PH3 on non-crystalline Al2O3 with 7.2 F per nm², non-dissociative adsorption, θ = 0.90 nm⁻² by r2SCAN+rVV10 (remark: not checked against measurements; one small patch, and a learned potential made the glass; the surface is metastable, as it has a lower form) → ΔE_ads (negative means binding) -0.86 eV
Si2H6 adsorbed on the Cu(111) surface by rev-vdW-DF2 (remark: this method missed its lab check; an adsorbate has partly split) → binding energy to the surface (negative if bound) -0.98 eV, ΔE_form (ref. SiH4(g) and H2(g)) -0.87 eV
GaMe3 adsorbed on β-Si3N4(0001) with 6.0 NH2 and 6.0 NH per nm², non-dissociative adsorption, θ = 0.67 nm⁻² by ωB97M-V//r2SCAN+rVV10 (remark: not checked against measurements) → ΔE_ads (negative means binding) -1.06 eV
thiophene adsorbed on amorphous HfO2 with 6.7 OH per nm², coverage 0.84 per nm², intact by RPBE-D3//r2SCAN+rVV10 (remark: not checked against measurements; one small patch, and a learned potential made the glass) → ΔE_ads (negative means binding) -0.75 eV
amorphous SiO2 bearing 4.1 Si-CH3 per nm², with adsorbed BF3, non-dissociative adsorption, θ = 0.69 nm⁻² by ωB97M-V//r2SCAN+rVV10 (remark: not checked against measurements; one small patch, and a learned potential made the glass; at best metastable, as a reacted form is lower in r2SCAN+rVV10) → ΔE_ads (negative means binding) -0.43 eV
atomic H adsorbed on bare Si0.5Ge0.5(100), with buckled dimers (p(2×2)), coverage of 0.82 × 10¹⁴ cm⁻² by HSE06-D3//r2SCAN+rVV10 (remark: the same calculation in r2SCAN+rVV10 missed its lab check; one random arrangement of the alloy) → ΔE_ads (negative means binding) -2.98 eV, adsorption energy E_ads, with ½ E(H2) as the adsorbate reference -0.71 eV
atomic F adsorbed on GaN(0001), with three Cl for every four top Ga atoms, coverage of 0.95 × 10¹⁴ cm⁻² by rev-vdW-DF2//r2SCAN+rVV10 (remark: not checked against measurements; the slab has an unscreened polarization field; at best metastable, as a reacted form is lower in r2SCAN+rVV10) → ΔE_ads (negative means binding) -2.75 eV, adsorption energy E_ads, with ½ E(F2) as the adsorbate reference -1.57 eV
XeF2 adsorbed on Si(111), with one H on each top Si atom, coverage 0.87 per nm², intact by RPBE-D3//r2SCAN+rVV10 (remark: not checked against measurements; at best metastable, as a reacted form is lower in r2SCAN+rVV10) → ΔE_ads (negative means binding) -0.18 eV
tricarbonyl(1,3-cyclohexadiene)ruthenium adsorbed on bare Cu2O(111), non-dissociative adsorption, θ = 0.81 nm⁻² by r2SCAN+rVV10 (remark: not checked against measurements; a bond of the surface opens) → ΔE_ads (negative means binding) -1.74 eV
Mo(N(CH3)2)4 adsorbed on Mo(110) precovered with 11.4 O per nm², supercell area of 1.75 nm² by r2SCAN+rVV10//rev-vdW-DF2 (remark: the same calculation in rev-vdW-DF2 missed its lab check on clean surfaces; includes a transfer of charge that depends on the cell, and is probably overstated; an adsorbed state may be short-lived; it may split as it lands; the layer has a lower arrangement that the search missed) → binding energy to the surface (negative if bound) -2.45 eV
SiBrI3/MoSi2(10-11) (hexagonal phase, Si termination) by optB88-vdW//rev-vdW-DF2 (remark: the same calculation in rev-vdW-DF2 missed its lab check) → binding energy to the surface (negative if bound) -0.86 eV, formation energy relative to HBr(g), SiH4(g), HI(g) and H2(g) -3.68 eV
AlHMe2 adsorbed on bare CoSi2(111), ending in a Si-Co-Si trilayer, non-dissociative adsorption, θ = 0.91 nm⁻² by r2SCAN+rVV10 (remark: not checked against measurements; counts from the monomer, though the vapour can be largely dimers; at best metastable, as a reacted form is lower in r2SCAN+rVV10) → ΔE_ads (negative means binding) -0.31 eV
CH2CNH/IrSi(011), Si-terminated, axes b < a < c by RPBE//rev-vdW-DF2 (remark: the same calculation in rev-vdW-DF2 missed its lab check) → binding energy to the surface (negative if bound) -1.64 eV, E_form (ref. CH4(g), NH3(g), H2(g)) 2.79 eV
Hf(MeCp)2Me(OMe) adsorbed on hydroxylated monoclinic ZrO2(-111), with 4.5 bridging OH per nm², non-dissociative adsorption, θ = 0.75 nm⁻² by RPBE-D3//r2SCAN+rVV10 (remark: not checked against measurements) → ΔE_ads (negative means binding) -1.38 eV
SiMe3(OMe) adsorbed on Ru(0001), with a full layer of H in fcc hollows, non-dissociative adsorption, θ = 0.99 nm⁻² by RPA@PBEsol//r2SCAN+rVV10 (remark: not checked against measurements) → ΔE_ads (negative means binding) -0.35 eV
1,3-dimethylimidazol-2-ylidene adsorbed on bare α-MoO3(010), non-dissociative adsorption, θ = 0.77 nm⁻² by ωB97M-V//r2SCAN+rVV10 → ΔE_ads (negative means binding) -2.47 eV
CF3 adsorbed on bare Ge(100), with buckled dimers (p(2×2)), coverage 0.78 per nm², intact by RPBE-D3//r2SCAN+rVV10 (remark: the same calculation in r2SCAN+rVV10 missed its lab check) → ΔE_ads (negative means binding) -1.98 eV
hydroxylated wurtzite ZnO(10-10) with 3.0 terminal OH, 3.0 bridging OH and 3.0 H2O per nm², with MoO2Cl2 adsorbed, non-dissociative adsorption, θ = 0.75 nm⁻² by HSE06-D3//r2SCAN+rVV10 (remark: not checked against measurements; at best metastable, as a reacted form is lower in r2SCAN+rVV10; a bond of the surface opens) → ΔE_ads (negative means binding) -1.44 eV
CH4/CoAl(110) with mixed Al/Co termination by r2SCAN+rVV10//rev-vdW-DF2 (remark: the same calculation in rev-vdW-DF2 missed its lab check; the slab's lower magnetic state isn't used) → binding energy to the surface (negative if bound) -0.13 eV